First-principles data

## C2As2Te (#164)
PBE+D3(BJ) results
DOS near EF (about ±0.4 eV): 0.233 states/eV per atom

## ruthenium aluminide (RuAl) (#123), substitutional Ge on the Al site, -2.4% biaxial strain in the (001) plane, 1/16 doping
PBE results
DOS near EF (about ±0.4 eV): 0.673 states/eV per atom

## In2GaTe2Se (P3m1), Ge substituting for Ga, 1 in 4
PBEsol results
DOS near EF (about ±0.4 eV): 0.407 states/eV per atom

## Cr3P (I-4), Co substituting for Cr (next to 12 Cr and 2 P), 8.33% Co
PBE results
DOS near EF (about ±0.4 eV): 1.020 states/eV per atom

## TiNbRu4Al2 (#166)
r2SCAN+SOC results
remark: doubtful
DOS near EF (about ±0.4 eV): 0.443 states/eV per atom

## W3Ge2Si4 (#42)
LDA results
DOS near EF (about ±0.4 eV): 0.172 states/eV per atom

## Al3B5As8 (#8), substitutional Si on the B site (site 1 of 5), dopant: Si, 10%
LDA results
DOS near EF (about ±0.4 eV): 0.133 states/eV per atom

## Ti4Co7Ge6 (#229), substitutional Ru on the Co site (6-fold site), dopant: Ru, 14.3%
LDA results
remark: doubtful: the average over energy may be far from the value at the Fermi level itself, and can even change the other way
DOS near EF (about ±0.4 eV): 0.500 states/eV per atom

## Ti3Nb3Al2C4 (#164)
PBEsol results
DOS near EF (about ±0.4 eV): 0.309 states/eV per atom

## NbMo3S8 (#25), substitutional Sb on the S site (site 1 of 4), 1/16 substitution
LDA results
DOS near EF (about ±0.4 eV): 0.277 states/eV per atom

## CoAl (P63/mmc)
LDA results
DOS near EF (about ±0.4 eV): 0.857 states/eV per atom
spin polarization around the Fermi energy: -25.01 %
largest local magnetic moment (spin contribution): 0.524 Bohr magnetons

## VSiC2 (#156), substitutional Bi on the vanadium site (site 2 of 2), dopant: Bi, 12.5%
r2SCAN results
DOS near EF (about ±0.4 eV): 0.362 states/eV per atom

## Ti2Cd (#139), neutral vacant Ti site, 27-site supercell
r2SCAN results
DOS near EF (about ±0.4 eV): 0.797 states/eV per atom

## ordered Hf0.5Zr0.5 (#187), substitutional Sc on the Zr site, 1/18 substitution
PBE results
DOS near EF (about ±0.4 eV): 0.993 states/eV per atom

## YCuAsP (#129), substitutional Hf on the Y site, 1/8 substitution
LDA results
DOS near EF (about ±0.4 eV): 0.182 states/eV per atom

## Mo2Pt3Au3 (#99)
PBEsol results
DOS near EF (about ±0.4 eV): 1.551 states/eV per atom